- zincblende Zn₀.₆₇Mg₀.₃₃O with 4.17% of the anion sites occupied by Se, stress-free, one quasi-random Zn32Mg16O46Se2 cell: r2SCAN+rVV10 effective coordination number of Zn 3.8, mean bond length of Zn 1.980 Å, effective coordination number of Mg 4.0, mean bond length of Mg 1.969 Å, effective coordination number of O 4.0, mean bond length of O 1.973 Å